With r2SCAN+rVV10//rev-vdW-DF2, we obtain for the surface step Al(CH3)3* + CuI* → Al(CH3)3I* + Cu* on the Al/Cu-terminated (101) surface of θ-CuAl2 (remark: the same calculation in rev-vdW-DF2 missed its lab check; the surface itself rearranges; no saddle was found on the path; further bonds break past the saddle; the top lies below the separated reactants or products) an energy of the proposed path's top above the separately adsorbed reactants of 0.02 eV.
With r2SCAN+rVV10//rev-vdW-DF2, we obtain for the reaction Si2H6* → 2 SiH3* on Si-terminated CoSi2(111) precovered with 2.7 (Cp) per nm² (surface cell area 1.49 nm²) (remark: the same calculation in rev-vdW-DF2 missed its lab check on clean surfaces' barriers; the barrier may be far too high, as the path may not begin at the reactant's lowest pose; the layer rearranges into a higher form than its reference, and a lower one may exist; the search may have missed a lower arrangement of the layer) an activation barrier from the adsorbed reactant of 2.02 eV, a reverse activation barrier from the separately adsorbed products of 2.80 eV and an energy of the transition state relative to the gas-phase reactant of 1.66 eV.
With LAK on r2SCAN geometries, we obtain for ZnO (P63mc) with Y on 1.39% of the Zn sites (5.9×10²⁰ cm⁻³) (periodic array of neutral dopants, at the undoped r2SCAN lattice, no spin-orbit coupling) (remark: not checked against measurements) a band velocity relative to the undoped band's (corrected for the array's band folding, at the Fermi surface) of 0.99, a spectral weight kept by the unfolded band (at the Fermi surface) of 98 %, a share of the band on Y (at the Fermi surface) of 0.8 % and a share of the band on the replaced atom before doping (at the Fermi surface) of 0.7 %.
With r2SCAN+rVV10, we obtain for the reaction O-W(NtBu)2(NMe2)* → O-WH(NtBu)2* + MeN=CH2 (β-hydride elimination; following O-H* + W(NtBu)2(NMe2)2 → O-W(NtBu)2(NMe2)* + HNMe2; the grafted W is bonded to one O of the surface) on α-cristobalite SiO2(101) with 4.9 single silanols per nm² (1.63 nm² cell) a length of the new W-H bond in the product of 1.70 Å.
With transition-state theory on PBEsol with r2SCAN+rVV10's prefactor, we obtain for a stepped Au(100) surface with a single Co adatom at a close-packed step (remark: the same calculation in r2SCAN+rVV10 missed its lab check on barriers) a rate per path of hopping along the step's foot (25 °C) of 19 s⁻¹, a rate per path of hopping along the step's foot (100 °C) of 3600 s⁻¹, a rate per path of hopping along the step's foot (250 °C) of 1.5e+06 s⁻¹ and a rate per path of hopping along the step's foot (400 °C) of 4.1e+07 s⁻¹.
With binary-encounter-Bethe (BEB) theory on G0W0 levels//ωB97X-D3(BJ), we obtain for gaseous Sn(CH2Ph)Cl3 (name: (benzyl)trichlorotin) (remark: not checked against measurements) an electron energy at the peak of the ionization cross section of 69 eV.
Calculations on interstitial H near the interface of Hf0.5Zr0.5O2/SiO2 on Si(001) (depth 1.7 Å in the amorphous SiO2, from interface 2 (the first interface between SiO2 and Hf0.5Zr0.5O2), 1 O neighbours in charge state +1, 2 Hf in charge state -1) with DFT-r2SCAN (remark: one site in one model; its depth differs with its charge; the same calculation in HSE06 missed its lab check) yield an effective correlation energy U (charge 0) of -4.27 eV.
With LC-ωPBE-D3(BJ)/SMD//B3LYP-D4, we obtain for H3O⁺-assisted Si–O bond scission of Si(OH)3-OH by aqueous H3PO4 (associative route in 1 M pre-associated etchant with 3 extra explicit solvent waters) (remark: this method missed its lab check; the change with temperature is unreliable) a log10 of the Eyring rate per bond in s⁻¹ (80 °C, 1 mol/L of preassociated etchant) of 2.5 and a log10 of the Eyring rate per bond in s⁻¹ (160 °C, 1 mol/L of preassociated etchant) of 2.4.
With TASK on r2SCAN geometries, we obtain for iodine-doped cubic ZnS (space group F-43m), 3.12% S-site substitution, 8.0×10²⁰ cm⁻³ (periodically repeated neutral dopants, lattice constants fixed at the undoped r2SCAN values, no SOC) (remark: not checked against measurements) a shift on doping of the lowest level into which the conduction band edge splits of -0.131 eV, a spectral weight of the lowest level into which the conduction band edge splits of 84 %, a shift on doping of the second-lowest level into which the conduction band edge splits of 0.460 eV and a spectral weight of the second-lowest level into which the conduction band edge splits of 13 %.
With HSE06 (relaxed in HSE06), we obtain for interstitial O in amorphous In-Ga oxide (In:Ga = 1:1) (at a site where it rests at charge 0 as a peroxide ion, with O bonded to In at 2.26 Å, In at 2.31 Å, In at 2.41 Å, and O bonded to In at 2.16 Å, In at 2.30 Å, Fermi level at the conduction band minimum, against ½O2) (remark: a learned potential made the glass; not checked against measurements, and a related check on crystals missed; one site in one model; a lower form of another sort isn't counted) a formation energy (charge -1) of 0.39 eV.
Calculations on the gas-phase dissociative electron attachment e⁻ + Se(NEt2)(OH) → Se(NEt2)⁻ + OH with CCSD(T)//ωB97X-D3(BJ) (remark: not checked against measurements) yield a thermochemical threshold energy at 0 K of 1.05 eV.
Calculations on the point defect Rh_{Pb} in rhombohedral Pb2ZrTiO6 (PZT 50/50) [R3m] (Wyckoff 3a site, 9-fold coordinated by O, mean neighbour distance 2.77 Å) with r2SCAN with HSE06 band edges (remark: a further charge may be stable) yield a highest stable charge of 4 e and a lowest stable charge of -1 e.
Calculations on the ALD surface step CH3OH* + Br* → CH3O* + HBr* on Mo(321) with 6.3 nm⁻² of preadsorbed Br (surface cell area 1.11 nm²) with optB88-vdW//rev-vdW-DF2 (remark: not checked against measurements) yield a reaction energy (each species adsorbed separately) of 0.62 eV.
With PBEsol on HSE06 geometries, we obtain for the Ge_{Al}–Mg_{Al} center in AlN (aluminum nitride) (charge +1, spin 1/2, about Cs symmetry, nucleus: Ge with 4 N at 1.85 to 1.88 Å, part of the defect, 4.95 Å from the atom with the most spin) a quadrupole coupling eQVzz/h of ⁷³Ge of 6.68 MHz and a net spin on the atom (in its Voronoi cell) of 0.001 electrons.
With r2SCAN-D4//ωB97X-D3(BJ), we obtain for the pre-reactive complex for the protonolysis reaction In(CH3O)2(CH3) + CH3OH → In(CH3O)3 + CH4 in the gas phase (multiplicity = 1) (remark: not checked against measurements) an enthalpy at 298 K relative to the separated reactants of -74.7 kJ/mol.
Calculations on the point defect Ge_{Al} in cubic ordered AlSb0.75As0.25 [P-43m] (atomically ordered alloy) with DFT-HSE06 (remark: spin-orbit coupling matters here, and is left out; a lower state may be missing; a charge may not be stable; this method missed its lab check) yield a transition level above valence band (+1/0) of 1.20 eV, a transition level below conduction band (+1/0) of 0.22 eV, a transition level above valence band (0/-1) of 1.42 eV and a transition level below conduction band (0/-1) of 0.01 eV.
With optB86b-vdW on r2SCAN geometries, we obtain for zinc impurity atoms dissolved in cubic RuSi (ruthenium monosilicide) [Pm-3m] (chemical potentials bounded by the elemental phases or spontaneous vacancy formation, competing compounds not considered) (remark: the same calculation in r2SCAN missed its lab check; this route is in doubt) an equilibrium activation energy of diffusion by Ru vacancies, from its most stable site (Ru-rich) of 7.59 eV and an equilibrium activation energy of diffusion by Ru vacancies, from its most stable site (Si-rich) of 5.78 eV.
Calculations on In on Ga's site next to Li on Ga's site in wurtzite GaN [P63mc] (charge -2) with DFT-r2SCAN yield a Bader charge of N (one atom 3.4 Å from the defect's centre) of -1.65 e, a Bader charge of Ga (mean over 2 atoms 3.5 Å from the defect's centre) of 1.61 e, a Bader charge of Ga (one atom 3.9 Å from the defect's centre) of 1.62 e, a Bader charge of Ga (mean over 2 atoms 4.1 Å from the defect's centre) of 1.60 e and a Bader charge of Ga (mean over 2 atoms 4.5 Å from the defect's centre) of 1.61 e.
Calculations on a slab model of the cubic HfO2 (100) surface (Fm-3m, free-standing, 6 cation layers) (2 H2O adsorbed on each surface per 25 Å² cell) with r2SCAN+rVV10 (remark: not checked against measurements; the film left that phase as it relaxed, and what it became depends on the search; sensitive to the arrangement of H) yield a change from the bulk in the spacing between cation layers 1 and 2 (counted from the face with the higher vacuum level) of 3.4 %, a change from the bulk in the spacing between cation layers 2 and 3 (counted from the face with the higher vacuum level) of 3.6 %, a change from the bulk in the spacing between cation layers 3 and 4 (counted from the face with the higher vacuum level) of 3.7 %, a change from the bulk in the spacing between cation layers 4 and 5 (counted from the face with the higher vacuum level) of 3.7 % and a change from the bulk in the spacing between cation layers 5 and 6 (counted from the face with the higher vacuum level) of 4.3 %.
With DFT-r2SCAN, we obtain for Ni_{i} diffusion in cuprite (copper(I) oxide) (path: the lowest for long-range travel, charge +1) (remark: a rival form or path lies close; the supercell may bias an open shell's anisotropy; a doubtful electronic state; not checked against measurements) a migration barrier at a hydrostatic volume change of -1.5% of 0.497 eV, a migration barrier at a hydrostatic volume change of +1.5% of 0.637 eV, a migration barrier at -2% biaxial strain in the (001) plane in the most favourable orientation of 0.512 eV, a migration barrier at +2% biaxial strain in the (001) plane in the most favourable orientation of 0.525 eV, a migration barrier at -1% strain under uniaxial stress along [110] in the most favourable orientation of 0.552 eV and a migration barrier at +1% strain under uniaxial stress along [110] in the most favourable orientation of 0.547 eV.
Calculations on the reaction Pt(MeCp)(CH3)3(g) + 9 N2H4(g) → Pt(s) + 9 HCN(g) + 8 H2(g) + 9 NH3(g) with ωB97M(2) with measured sublimation enthalpies (remark: the same calculation in ωB97M-V missed its lab check) yield a reaction enthalpy at 298 K of -2.35 eV.
Calculations on the product complex of the gas-phase abstraction Ru(cod)(CO)3 + NH2 → Ru(cyclo[CH2CH2CHCHCH2CHCHCH])(CO)3 + NH3 (doublet; cod: 1,5-cyclooctadiene) with PBE0-D3(BJ)//ωB97X-D3(BJ) (remark: not checked against measurements) yield an enthalpy at 298 K relative to the separated reactants of -104.8 kJ/mol.
Calculations on Sn at the Σ5 (210)[001] symmetric tilt grain boundary in bcc W (one solute atom per 0.90 nm²) with DFT-PBEsol (remark: only its sign in r2SCAN was checked against measurements) yield a Rice-Wang change in the work of separation per solute atom (negative if embrittling) (solute left where the cleavage finds it) of -1.71 eV.
Calculations on the etch step *InCl + Cl2(g) → *InCl-Cl + Cl (on 1 As), where Cl is shared with In (Cl2 splitting its Cl-Cl bond; once the site has reacted with 1 Cl2) on InAs(110) at zero adsorbate coverage (1.57 nm² surface cell) with r2SCAN+rVV10 (remark: not checked against measurements) yield an adsorption energy before reaction (negative if bound) of -0.55 eV and a reaction energy (from the separated reactants to the product) of -2.48 eV.